Simulation summary

| Crystal | Symmetry | Functional | Second-order elastic constant C$_{33}$ [GPa] | Second-order elastic constant C$_{44}$ [GPa] | Voigt-Reuss-Hill Poisson ratio ν$_{VRH}$ | Polycrystalline longitudinal elastic wave velocity v$_l$ [km/s] | S-wave velocity of the polycrystalline material [km/s] | Debye temperature Θ$_D$ from the average sound velocity [K] |
|---|---|---|---|---|---|---|---|---|
| IrGaAl$_4$ | I4$_1$/amd, tetragonal | PBEsol | 160.9 | 60.12 | 0.292 | 5.327 | 2.886 | 370.0 |
| AgSnBi | I4mm | PBEsol | 68.59 | 11.57 | 0.419 | 2.795 | 1.044 | 121.7 |